First-principles data

compound; space group; functional; remark; ΔEf [eV/atom]; expt.
Mg4NbRh5; P4/mmm; rev-vdW-DF2; doubtful: it includes the strain energy of another functional's geometry; -0.47; -
tetragonal CdZnS2; P-4m2, no. 115; HSE; -; -0.86; -
triclinic ReSeTe; P-1, no. 2; r²SCAN+D3(BJ); -; -0.29; -
tetragonal HfTi2Si2; P4/mbm, no. 127; MACE-MPA-0 (machine-learned potential); -; -0.76; -
tetragonal Ca4Cd3CuO8; I4/mmm, no. 139; GGA-PBEsol; -; -1.76; -
rhombohedral MgZr2N; R3m, no. 160; PET-MAD-S 1.6 (machine-learned potential); -; -0.99; -
NbW3Ni4Ge4; Pm; WC; doubtful: it includes the strain energy of another functional's geometry; -0.18; -
Ti5Ru7; P-3m1; PET-OMat-S (machine-learned potential); -; -0.27; -
trigonal Sn3Sb2Se6; P-31m, no. 162; GGA-PBEsol; -; -0.30; -
TiZnIn2; P4/mmm; HSE; -; -0.15; -
triclinic Y2P2TeSe; P-1, no. 2; GGA-PBEsol; -; -1.32; -
tetragonal MgSeO4; I-4, no. 82; MACE-MPA-0 (machine-learned potential); -; -1.55; MgSeO4 (phase not stated): formation enthalpy = -968.04 kJ/mol (298 K)
W3Te4; R-3; PET-OMat-S (machine-learned potential); -; -0.06; -
tetragonal Zr2Co2Au; P4/mbm, no. 127; MACE-MPA-0 (machine-learned potential); -; -0.43; -
rhombohedral Cd2AlIn3O8; R-3m, no. 166; HSE; -; -1.73; -
cubic RbKNaSb; F-43m, no. 216; PET-OMat-S (machine-learned potential); -; -0.38; -
tetragonal Pt4Cu3; I4/mmm, no. 139; r²SCAN+SOC; doubtful: it includes the strain energy of another functional's geometry; -0.10; -
La3NbO7; C2221; GGA-PBEsol; -; -3.36; -
tetragonal LiBSe2; I-42d, no. 122; GGA-PBEsol; -; -0.57; -
tetragonal LaSnSe; P4/nmm, no. 129; PET-OMat-S (machine-learned potential); -; -1.36; -
monoclinic Nb2WSiGe5; C2, no. 5; GGA-PBEsol; -; -0.33; -
monoclinic BaSbAsP; C2, no. 5; vdW-DF3-opt2; -; -0.63; -
tetragonal Fe4Ni5; I4/mmm, no. 139; MACE-MPA-0 (machine-learned potential); -; -0.04; -
tetragonal Fe2NiAs; I4/mmm, no. 139; r²SCAN; -; -0.09; -
monoclinic Fe2Co3Ga; C2/m, no. 12; MACE-MPA-0 (machine-learned potential); -; -0.08; -
tetragonal RuCu8; I4/mmm, no. 139; GGA-PBEsol; -; 0.14; -
monoclinic GaAl5As4Sb2; P2, no. 3; r²SCAN+D3(BJ); doubtful: it includes the strain energy of another functional's geometry; -0.44; -
orthorhombic Ca2CoCuO4; Cmmm, no. 65; r²SCAN+rVV10; doubtful; -2.03; -
ScCuAg4; R3m; r²SCAN; -; -0.06; -
orthorhombic TaMoRhCo; Fmmm, no. 69; HSE; -; -0.04; -
RbLiTeCl6; P312; GGA-PBEsol; -; -1.27; -
rhombohedral Y3Sc2; R-3m, no. 166; WC; doubtful: it includes the strain energy of another functional's geometry; 0.08; -